[GAM] K3HCl2 in P-3m1: m_e* = 0.49 mₑ
[DFT (r2SCAN)] monoclinic ordered Cs1.5K0.5LiP in Pm, No. 6: D_calc = 3.158 g/cc, ⟨d_NN⟩ = 3.001 Å, unit-cell edge length a = 6.397 Å, b lattice parameter = 6.225 Å, c-axis lattice parameter = 7.112 Å, lattice parameter β (conventional cell) = 107.5 degrees
[DFT (r2SCAN)] cubic AcSCl in F-43m, No. 216, (111) plane strained biaxially by +1%: unit-cell edge length a = 7.080 Å, D_calc = 5.515 g/cc, ⟨d_NN⟩ = 3.039 Å, min. Cl–1NN distance = 3.047 Å, longest Cl–neighbour distance in the first coordination sphere = 3.072 Å, strain along the (111) plane normal = -1.145 %
[DFT (r2SCAN)] orthorhombic ordered Ga0.6Al0.4As0.2P0.8 in Imm2, No. 44: average volume per atom = 20.8 Å³ per atom
[OFR2] hexagonal ScVB4 in P6/mmm, No. 191: formation energy from the elements = -0.85 eV atom⁻¹
[N12] rhombohedral CaZnSbH in R-3m, No. 166: reciprocal of the direction-averaged inverse hole effective mass = 0.162 mₑ
[hybrid DFT (HSE06)] rhombohedral Na2Li2SrP2 in R-3m, No. 166: compression modulus = 38 GPa
[optB88-vdW] tetragonal NbGeSe in P4/nmm, No. 129 (remark: doubtful: the cells may differ in a second way, such as a distortion that only some of them made, so their differences needn't come from the stated change): average volume per atom = 18.5 Å³ per atom
[DFT (r2SCAN)] monoclinic ordered In0.25Al0.75N in Pm, No. 6, (010) plane strained biaxially by +2%: average volume per atom = 11.9 Å³ per atom
[DFT (PBEsol)] tetragonal AlB4P4Sb in I-4, No. 82: lowest zone-centre optic mode frequency (negative when imaginary) = 187.2 cm^-1, direction-averaged optical dielectric constant = 10.88, lattice thermal conductivity (κ_xx + κ_yy + κ_zz)/3 at 300 K = 71.49 W/mK, 300 K lattice thermal conductivity (LTC) transverse to the c axis = 69.92 W/mK, lattice thermal conductivity parallel to c (300 K) = 74.64 W/mK, direction-averaged lattice contribution to the thermal conductivity at 300 K with every element isotopically pure = 74.58 W/mK
[DFT (PBEsol)] rhombohedral ordered LiTa0.5Nb0.5Se3 in R3, No. 146: reciprocal of the direction-averaged inverse hole effective mass = 0.347 mₑ, Hill shear modulus = 13.16 GPa, aggregate Young's modulus Y (VRH) = 36.26 GPa, highest phonon frequency at q = 0 for the cell used in the calculation = 317.5 cm^-1, mixing energy relative to LiTaSe3 and LiNbSe3 in the R3c structure = -0.486 meV atom⁻¹, Poisson's ratio (Hill) = 0.378
[vdW-DF2] monoclinic Hf2N2AtBr in C2/c, No. 15: m_e* = 0.51 mₑ
[DFT (PBEsol)] rhombohedral Ta2Ni3Ir in R-3m, No. 166: elastic stiffness constant C44 = 127.2 GPa, Poisson's ratio (Hill) = 0.299, longitudinal wave velocity of the polycrystalline aggregate = 5.363 km/s, speed of sound (shear waves, polycrystal) = 2.869 km/s, Debye temperature from elastic constants = 403.0 K
[r2SCAN+SOC] cubic LiBa2TiO6 in Fm-3m, No. 225: electronic DOS in a window of about ±0.2 eV centered on the Fermi energy = 0.675 states/eV per atom, maximum local spin moment = 0.468 μ_B, largest absolute orbital contribution to an atom's magnetic moment = 0.008 μ_B
[HSEsol] monoclinic InAl3Ga2N6 in Cm, No. 8, (001) plane strained biaxially by +3%: computed energy band gap = 3.22 eV
[B3PW91] InAlN2 in R3m: computed energy band gap = 2.29 eV [experiment: Al0.5In0.5N (alloy, wurtzite, P63mc): optical gap 2.56 eV (film, sputtered on sapphire, degenerate n-type 10^20-10^21 cm-3, Burstein-Moss shifted)]
[SOGGA] rhombohedral Mo2Si3C5 in R3m, No. 160, (0001) plane strained biaxially by -1%: average volume per atom = 11.0 Å³ per atom
[hybrid DFT (HSE06)] monoclinic RuAl3 in C2/c, No. 15: formation energy from the elements = -0.46 eV atom⁻¹
[hybrid DFT (HSE06)] tetragonal VCo3Ga2 in P4/mmm, No. 123: electronic DOS in a window of about ±0.2 eV centered on the Fermi energy = 0.369 states/eV per atom
[DFT (r2SCAN)] BaIn2S2Se2 in Cccm: static k value = 9.3
[r2SCAN-L] hexagonal NiCu2Sn2 in P-6m2, No. 187: computed energy band gap = 0.00 eV
[DFT (r2SCAN)] Cs2CdO2 in I4/mmm: m_e* = 0.67 mₑ
[DFT (PBEsol)] tetragonal PdCu2Ag in P4/mmm, No. 123 (remark: doubtful: differences from other cells or methods may come from unequal k-meshes, smearings or other settings): direction-averaged CLTE at 300 K = 13.47 ppm/K, average Grüneisen parameter at 300 K = 2.179
[r2SCAN+rVV10] stannite-type Cu2CdSnTe4, +1.6% [001] uniaxial strain, lateral dimensions fixed: elastic strain energy = 1.623 meV atom⁻¹, uniaxial stress (+ tensile, − compressive) = 1.085 GPa
[GAM] trigonal CaTlO6Br in P312, No. 149 (remark: doubtful): static k value = 16.3
[DFT-LDA] monoclinic ordered Sn0.25Si0.375Ge0.375 in Pm, No. 6, uniaxially strained by +1% along [001]: elastic strain energy = 0.867 meV atom⁻¹, uniaxial stress (+ tensile, − compressive) = 1.184 GPa
[DFT (PBEsol)] RbAgS in P-6m2: elastic stiffness constant C33 = 44.47 GPa, elastic stiffness constant C44 = 14.34 GPa, Poisson's ratio (Hill) = 0.276, longitudinal wave velocity of the polycrystalline aggregate = 3.634 km/s, speed of sound (shear waves, polycrystal) = 2.021 km/s, Debye temperature from elastic constants = 225.6 K
[vdW-DF3-opt2] orthorhombic GaAl2As3 in Pmn21, No. 31: computed smallest direct gap = 1.258 eV
[DFT (PBEsol)] tetragonal GaAsS4 in I-4, No. 82, pressure: 4.5 GPa (remark: without LO-TO splitting): highest phonon wavenumber at q = 0 (without LO–TO splitting) = 406 cm^-1
[DFT (PBEsol)] tetragonal ordered LiIn0.5Al0.5S2 in I-4, No. 82: average volume per atom = 20.9 Å³ per atom
[SevenNet-l3i5 (machine-learned potential)] SrPt2Cd3 in P6/mmm: lowest zone-centre optic mode frequency (negative when imaginary) = 26.29 cm^-1
[PBEsol+SOC] monoclinic K2SnCl2I4 in C2/m, No. 12 (remark: doubtful: it includes the strain energy of another functional's geometry): formation energy from the elements = -1.18 eV atom⁻¹